First-principles data

Q: What does PBEsol give for triclinic Ru6Co8CuAg (P1, No. 1)?
A: The net magnetization is 0.75 μB/atom.